First-principles data

| formula | space group | case | theory | result |
|---|---|---|---|---|
| Fe6CoRh | P-4m2 | - | PBEsol+DMFT | largest lasting moment of a d shell in the paramagnet 1.991 μB; largest instantaneous moment of a d shell 2.475 μB |
| AsOF | P21 | - | GW (G₀W₀@HSE06) | theoretical band gap 6.28 eV |
| tetragonal CaGe2S3 | I4/mmm, no. 139 | in the unit cell of CaSn2S3 | HSE | electron effective mass 0.22 m_e |
| monoclinic ordered Fr2MgSe1.5S0.5 | Cm, no. 8 | - | PBEsol0 | theoretical band gap 3.35 eV |